Simulation summary

Within AM05, Br4Cs3Fr2H (space group Cm, #8) (remark: doubtful: it includes the strain energy of another functional's geometry) is found to have a ΔH_mix relative to Fr5HBr4 (I4/m) and Cs5HBr4 (I4/m) of 0.626 meV atom⁻¹.